Computed values

TeO2Br2 (P4/mmm) / LAK / N(E) within ~0.2 eV of EF 0.467 states/eV per atom